First-principles data

Pd₅YSi [P4/mmm], Si_Pd⁰ center (11-fold site), 28-atom cell, μi = μi(pure element) by DFT (r2SCAN) => formation energy 1.9 eV
AuPd₂Ca₄ [R3̄m], Au_Pd⁰ center, 28-atom cell, μi = μi(pure element) by WC (remark: doubtful: it includes the strain energy of another functional's geometry) => formation energy -0.3 eV
Zr6AlTe2 [P31m], neutral Te interstitial, 27-atom cell, from the pure elements by hybrid DFT (HSE06) (remark: doubtful: it includes the strain energy of another functional's geometry) => formation energy 3.3 eV
ScSbTe [I4/mmm], V_Sb⁰ center, 30-atom cell, μi = μi(pure element) by r²SCAN+D3(BJ)-ATM+SOC (remark: doubtful: it includes the strain energy of another functional's geometry) => formation energy -0.5 eV
AgIn [P6/mmm], neutral Ag-on-In antisite (site 1 of 2), 36-atom cell, In-rich by hybrid DFT (HSE06) (remark: doubtful: it includes the strain energy of another functional's geometry) => formation energy 0.4 eV
Nb₅Ta₂Ti [I4/mmm], V_Nb⁰ center (next to 8 Nb), 32-atom cell, μi = μi(pure element) by DFT (r2SCAN) => formation energy 2.9 eV
ordered W₀.₇₅Mo₀.₂₅Se₁.₇₅Te₀.₂₅ [Pm], Te_Se⁰ center (site 4 of 7), 24-atom cell, μi = μi(pure element) by HSE06+D3(BJ) (remark: doubtful: it includes the strain energy of another functional's geometry) => formation energy 0.7 eV
Rh₆MgSiAs₃ [P6̄m2], Si_As⁰ center, 33-atom cell, μi = μi(pure element) by DFT-PBEsol => formation energy -0.7 eV
SnCdPb₆S₈ [P2/m], V_S⁰ center (next to 2 Cd and 4 Pb), 32-atom cell, μi = μi(pure element) by SCAN+rVV10 (remark: doubtful: it includes the strain energy of another functional's geometry) => formation energy 2.5 eV
SnSTe [I4₁md], V_S⁰ center, 24-atom cell, μi = μi(pure element) by DFT-PBEsol (remark: doubtful: the cells may differ in a second way, such as a distortion that only some of them made, so their differences needn't come from the stated change) => formation energy 0.8 eV
Ir₃FeHf₄ [I4/mmm], Ir_Hf⁰ center, 32-atom cell, μi = μi(pure element) by DFT-PBEsol (remark: doubtful) => formation energy 1.8 eV
RuMgAs [P4/nmm], V_Ru⁰ center, 24-atom cell, μi = μi(pure element) by SG4 (remark: doubtful: it includes the strain energy of another functional's geometry) => formation energy 0.7 eV